a-Si₃N₄ with 4.3 NH₂/nm² and 4.3 NH/nm², reaction [C2H5S2]* + Ru(tmm)(CO)3 → [C2H5S2]Ru(tmm)(CO)2* + CO (Ru(tmm)(CO)3 = tricarbonyl(trimethylenemethane)ruthenium) at a full inhibitor layer of 1,2-ethanedithiol (bound by ethanedithiol + NH2* → C2H5S2* + NH3; 3.4 per nm²), less one molecule per cell,, at a gas pressure of 10 Pa, in a 1.16 nm² simulation cell / transition-state theory on r2SCAN+rVV10 (remark: not checked against measurements; an unconfirmed saddle; its edge-sharing tetrahedra may be unusually reactive; one patch of a glass that a learned potential made; the reference layer relaxed to a lower form; the slab has a lower form; with estimated vibrations) / decadic logarithm of the reverse reaction rate constant, k in s⁻¹, at 250 °C 4.6 / log10 of the reaction probability at 250 °C -16.1
bare TiN(100), reaction [C6H5S]* + Mo(CO)6 → [C6H5S]Mo(CO)5* + CO at a full inhibitor layer of benzenethiol (bound by PhSH → C6H5S* + ½ H2; 2.8 per nm²), 1.78 nm² cell, gas at 10 Pa / transition-state theory on optB88-vdW//r2SCAN+rVV10 (remark: not checked against measurements; an unconfirmed saddle; with estimated vibrations) / decadic logarithm of the reverse reaction rate constant, k in s⁻¹, at 250 °C 6.4 / log10 of the reaction probability at 250 °C -10.9